Computed values

At the PBE0-D3(BJ)//ωB97X-D3(BJ) level, the protolytic elimination of HCl from SiHCl3 + CH3CH(CH3)OH to form SiHCl2OCH(CH3)2 in the gas phase shows an enthalpy of reaction at 298 K of -23.6 kJ/mol.

At the PBE0-D3(BJ) level, the gas-phase reaction SiH2Me2 → SiMe2 + H2 shows a reaction enthalpy at 298 K of 242.7 kJ/mol and a ΔrS(298 K, 1 bar) of 135 J/(mol K).

At the CCSD(T)//PBE0-D3(BJ) level, the gas-phase reaction InCp + HF → InF + CpH (remark: not checked against measurements) shows a reaction enthalpy at 298 K of 18.1 kJ/mol.

At the PW6B95-D3(BJ)//ωB97X-D3(BJ) level, the gas-phase oxidative addition of SiH2Cl2 to Ir(acac)(CO)2 to give IrH(SiHCl2)(acac)(CO)2 (acac: acetylacetonate) (remark: the same calculation in ωB97M-V missed its lab check on transition metals' reaction enthalpies) shows an enthalpy of reaction at 298 K of -40.7 kJ/mol.

At the ωB97M-V//ωB97X-D3(BJ) level, the gas-phase oxidative addition WCp2 + Si2H6 → W(SiH3)2Cp2 (remark: this method missed its lab check on transition metals' reaction enthalpies; strong spin-orbit coupling is left out) shows an enthalpy of reaction at 298 K of -224.9 kJ/mol, a Gibbs free energy change for the reaction at 100 °C and 1 bar of -151.5 kJ/mol, a Gibbs free energy change for the reaction at 200 °C and 1 bar of -132.0 kJ/mol, a Gibbs free energy change for the reaction at 300 °C and 1 bar of -112.8 kJ/mol and a Gibbs free energy change for the reaction at 400 °C and 1 bar of -93.6 kJ/mol.

According to PBE0-D3(BJ), the gas-phase reaction AlHF2 → AlHF + F (remark: not checked against measurements) has a reaction enthalpy at 298 K of 631.4 kJ/mol and an entropy change of the reaction at 298 K and 1 bar of 140 J/(mol K).

According to ωB97M-V//ωB97X-D3(BJ), the gas-phase addition Ta((CH3)3CN)(N(CH3)2)3 + SiH4 → TaH(SiH3NC(CH3)3)(N(CH3)2)3 (remark: not checked against measurements) has an enthalpy of reaction at 298 K of -23.2 kJ/mol, a Gibbs free energy change for the reaction at 100 °C and 1 bar of 41.3 kJ/mol, a Gibbs free energy change for the reaction at 200 °C and 1 bar of 58.1 kJ/mol, a Gibbs free energy change for the reaction at 300 °C and 1 bar of 74.6 kJ/mol and a Gibbs free energy change for the reaction at 400 °C and 1 bar of 90.9 kJ/mol.

According to CCSD(T)//PBE0-D3(BJ), the gas-phase reaction AlEt2Cl → AlHEtCl + C2H4 (remark: not checked against measurements) has a reaction enthalpy at 298 K of 119.3 kJ/mol.

At the r²SCAN-D4//ωB97X-D3(BJ) level, the oxidative addition reaction IrH(CO)3 + NH3 → IrH2(NH2)(CO)3 in the gas phase (remark: the same calculation in ωB97M-V missed its lab check on transition metals' reaction enthalpies) shows an enthalpy of reaction at 298 K of 16.9 kJ/mol.

At the ωB97M-V//PBE0-D3(BJ) level, the gas-phase reaction CH3CH2I → C2H4 + HI (remark: not checked against measurements) shows a reaction enthalpy at 298 K of 89.2 kJ/mol.

At the RPBE//PBE0-D3(BJ) level, the gas-phase reaction Hf(CH3)2Cp2 → HfCp2 + C2H6 (remark: not checked against measurements; a ground state's spin is unsure) shows a reaction enthalpy at 298 K of 160.3 kJ/mol.

According to PBE0-D3(BJ), the gas-phase reaction SiPh(OMe)3 + HF → SiPhF(OMe)2 + MeOH (remark: not checked against measurements) has a reaction enthalpy at 298 K of -36.8 kJ/mol and a ΔrS(298 K, 1 bar) of 29 J/(mol K).

At the ωB97M-V//PBE0-D3(BJ) level, the gas-phase reaction InH2(nPr) → InH + C3H8 (remark: not checked against measurements) shows a reaction enthalpy at 298 K of -21.8 kJ/mol, a ΔG (298 K, 1 bar) of -57 kJ/mol, a ΔG (500 K, 1 bar) of -82 kJ/mol and a ΔG (700 K, 1 bar) of -106 kJ/mol.

At the ωB97M(2)//PBE0-D3(BJ) level, the gas-phase reaction Si(iBu)4 → SiH(iBu)3 + Me2C=CH2 (remark: not checked against measurements) shows a reaction enthalpy at 298 K of 108.7 kJ/mol.

At the ωB97M-V//PBE0-D3(BJ) level, the gas-phase reaction RuCp(allyl)(CO) + H2 → Ru(allyl)H(CO) + CpH (remark: not checked against measurements) shows a reaction enthalpy at 298 K of 238.1 kJ/mol, a ΔG (298 K, 1 bar) of 214 kJ/mol, a ΔG (500 K, 1 bar) of 198 kJ/mol and a ΔG (700 K, 1 bar) of 183 kJ/mol.

At the PBE0-D3(BJ) level, the gas-phase reaction V(OiPr)4 → V(OH)(OiPr)3 + propene (remark: not checked against measurements) shows a reaction enthalpy at 298 K of 82.1 kJ/mol and a ΔrS(298 K, 1 bar) of 187 J/(mol K).